First-principles data

| formula | symmetry | method | volume [Å³ per atom] |
|---|---|---|---|
| W17Ta5Ge2 | P4mm, #99 | DFT (r2SCAN) | 16.2 |